formula	space group	system	functional	elastic strain energy [meV atom⁻¹]	σ (uniaxial, tension positive) [GPa]
Al4Co5Ge	P4/mmm	-0.5% uniaxial deformation along [001]	MACE-MPA-0 (machine-learned potential)	0.185	-1.049